First-principles data

1. bare (010) face of beta-Ga2O3, surface Ga atom (bonded to 4 O; 0.3 Å below the adsorbate-free surface's top heavy atom) beside intact adsorbed hexafluoroacetylacetone (enol), coverage 0.73 per nm²: r²SCAN on r²SCAN+rVV10 geometries (remark: the surface is metastable, as it has a lower form; at best metastable, as a reacted form is lower; a bond of the surface opens) ground-state QTAIM charge of Ga 1.85 e, Bader charge of Ga with the core hole (hole charge included) 2.20 e